Simulation summary

Compound & Symmetry & Theory & Remark & Heat of formation [eV/atom] & lab value \\
\hline
CoAgBr₂ & R3m, No. 160 & DFT-PBE & doubtful: it includes the strain energy of another functional's geometry & -0.03 & - \\
RuCo₂PdSi₈ & Pmmm, No. 47 & DFT-PBE & doubtful: it includes the strain energy of another functional's geometry & -0.30 & - \\
ZrSiC₂ & P3m1, No. 156 & DFT (LDA) & doubtful: it includes the strain energy of another functional's geometry & 0.01 & - \\
Al2Te3 & Cc & DFT (LDA) & - & -0.38 & Al2Te3 (phase not stated): formation enthalpy -78 kcal/mol, or -0.676 eV/atom (298 K, combustion microbomb calorimetry) \\
GaC₆ & P6/mmm, No. 191 & optB88-vdW & doubtful: it includes the strain energy of another functional's geometry & 0.26 & - \\
anti-K2NiF4-type Sr₄Sb₂O & - & DFT-PBEsol & - & -1.62 & - \\
Ni7AuIn4 & P2/m & DFT (LDA) & doubtful: it includes the strain energy of another functional's geometry & -0.11 & - \\
GaIn & R-3m & PET-OMAD-S (machine-learned potential) & doubtful: it relaxed to a cell whose proportions differ from the given one's by over 8% & 0.07 & - \\
Mo₃TaS₈ & P6̄m2, No. 187 & DFT (LDA) & doubtful: it includes the strain energy of another functional's geometry & -1.21 & - \\
BaSrRuTiO₆ & P4/nmm, No. 129 & MACE-MPA-0 (machine-learned potential) & - & -2.57 & - \\
Ca2TiSnO6 & Fm-3m & MACE-MPA-0 (machine-learned potential) & - & -2.73 & - \\
ZrNb₂N₃ & P3̄m1, No. 164 & MACE-MPA-0 (machine-learned potential) & - & -1.21 & - \\